Calculated properties

MoOCl₃ + SiHCl₃ → MoO(SiCl₃)Cl₂ + HCl (silylation, gas phase); transition-state theory with Eckart tunneling on PW6B95-D3(BJ)//ωB97X-D3(BJ) (remark: not checked against measurements); log10 of the rate constant in cm³ molecule⁻¹ s⁻¹ (100 °C, high-pressure limit) -31.9; log10 of the rate constant in cm³ molecule⁻¹ s⁻¹ (200 °C, high-pressure limit) -28.4; log10 of the rate constant in cm³ molecule⁻¹ s⁻¹ (300 °C, high-pressure limit) -26.1; log10 of the rate constant in cm³ molecule⁻¹ s⁻¹ (400 °C, high-pressure limit) -24.4
the gas-phase abstraction CuCl + SiH3 → Cu + SiH3Cl; transition-state theory with Eckart tunneling on r2SCAN-D4//ωB97X-D3(BJ) (remark: not checked against measurements; in ωB97M-V at 300 °C it's limited by collisions, so only an upper bound; overstated, as the saddle lies below the reactants); log10 of the rate constant in cm³ molecule⁻¹ s⁻¹ (100 °C, high-pressure limit) -9.3; log10 of the rate constant in cm³ molecule⁻¹ s⁻¹ (200 °C, high-pressure limit) -9.3; log10 of the rate constant in cm³ molecule⁻¹ s⁻¹ (300 °C, high-pressure limit) -9.3; log10 of the rate constant in cm³ molecule⁻¹ s⁻¹ (400 °C, high-pressure limit) -9.2
the gas-phase abstraction Ir(EtCp)(cod) + H → Ir(cyclo[C(CH2CH2)CHCHCHCH])(cod) + H2, cod: 1,5-cyclooctadiene; transition-state theory with Eckart tunneling on r2SCAN-D4//ωB97X-D3(BJ) (remark: not checked against measurements); log10 of the rate constant in cm³ molecule⁻¹ s⁻¹ (100 °C, high-pressure limit) -12.3; log10 of the rate constant in cm³ molecule⁻¹ s⁻¹ (200 °C, high-pressure limit) -12.0; log10 of the rate constant in cm³ molecule⁻¹ s⁻¹ (300 °C, high-pressure limit) -11.8; log10 of the rate constant in cm³ molecule⁻¹ s⁻¹ (400 °C, high-pressure limit) -11.6
gas-phase reaction SiH₂I₂ + HI → SiHI₃ + H₂; transition-state theory with Eckart tunneling on PBE0-D3(BJ)//ωB97X-D3(BJ) (remark: the same calculation in ωB97M-V missed its lab check on rates); log10 of the rate constant in cm³ molecule⁻¹ s⁻¹ (100 °C, high-pressure limit) -32.2; log10 of the rate constant in cm³ molecule⁻¹ s⁻¹ (200 °C, high-pressure limit) -28.1; log10 of the rate constant in cm³ molecule⁻¹ s⁻¹ (300 °C, high-pressure limit) -25.4; log10 of the rate constant in cm³ molecule⁻¹ s⁻¹ (400 °C, high-pressure limit) -23.5
gas-phase reaction MoO₂Br₂ + CH₃OH → MoO₂(CH₃O)Br + HBr; transition-state theory with Eckart tunneling on r2SCAN-D4//ωB97X-D3(BJ) (remark: the same calculation in ωB97M-V missed its lab check on rates); log10 of the rate constant in cm³ molecule⁻¹ s⁻¹ (100 °C, high-pressure limit) -17.5; log10 of the rate constant in cm³ molecule⁻¹ s⁻¹ (200 °C, high-pressure limit) -16.8; log10 of the rate constant in cm³ molecule⁻¹ s⁻¹ (300 °C, high-pressure limit) -16.3; log10 of the rate constant in cm³ molecule⁻¹ s⁻¹ (400 °C, high-pressure limit) -16.0
addition reaction OsO₄ + NH₃ → OsO₃(NH₂)(OH) in the gas phase; transition-state theory with Eckart tunneling on r2SCAN-D4//ωB97X-D3(BJ) (remark: not checked against measurements; may be far slower at low pressure); log10 of the rate constant in cm³ molecule⁻¹ s⁻¹ (100 °C, high-pressure limit) -28.4; log10 of the rate constant in cm³ molecule⁻¹ s⁻¹ (200 °C, high-pressure limit) -25.2; log10 of the rate constant in cm³ molecule⁻¹ s⁻¹ (300 °C, high-pressure limit) -23.0; log10 of the rate constant in cm³ molecule⁻¹ s⁻¹ (400 °C, high-pressure limit) -21.5
bimolecular gas-phase abstraction step H + MoOCl₃ → MoOCl₂ + HCl; transition-state theory with Eckart tunneling on CCSD(T)//ωB97X-D3(BJ) (remark: not checked against measurements; its basis overbinds saddles with such heavy atoms, so the barrier is probably too low); log10 of the rate constant in cm³ molecule⁻¹ s⁻¹ (100 °C, high-pressure limit) -13.9; log10 of the rate constant in cm³ molecule⁻¹ s⁻¹ (200 °C, high-pressure limit) -13.2; log10 of the rate constant in cm³ molecule⁻¹ s⁻¹ (300 °C, high-pressure limit) -12.7; log10 of the rate constant in cm³ molecule⁻¹ s⁻¹ (400 °C, high-pressure limit) -12.4
gas-phase protolytic ligand exchange between WCl₅ and CH₃CH(CH₃)OH forming W(CH₃CH(CH₃)O)Cl₄ and HCl; transition-state theory with Eckart tunneling on PBE0-D3(BJ)//ωB97X-D3(BJ) (remark: the same calculation in ωB97M-V missed its lab check on rates; overstated, as the saddle lies below the reactants; strong spin-orbit coupling is left out); log10 of the rate constant in cm³ molecule⁻¹ s⁻¹ (100 °C, high-pressure limit) -12.7; log10 of the rate constant in cm³ molecule⁻¹ s⁻¹ (200 °C, high-pressure limit) -13.2; log10 of the rate constant in cm³ molecule⁻¹ s⁻¹ (300 °C, high-pressure limit) -13.5; log10 of the rate constant in cm³ molecule⁻¹ s⁻¹ (400 °C, high-pressure limit) -13.7